1. Zr₂TiGa₂ [C2/m]: r²SCAN density of states within about 0.4 eV of the Fermi level 0.860 states/eV per atom
2. Y5InAl2 [Fmmm], neutral Al-on-Y antisite (4-fold site), 32-atom cell: vdW-DF3-opt1 density of states within about 0.4 eV of the Fermi level 1.065 states/eV per atom
3. BaInBi₄ [F4̄3m], Sb substituting for Bi (Sb_Bi), 25% Sb-doped: vdW-DF-cx density of states within about 0.4 eV of the Fermi level 0.482 states/eV per atom
4. Rh₅PtAl₆ [Cmmm]: DFT-LDA density of states within about 0.4 eV of the Fermi level 0.327 states/eV per atom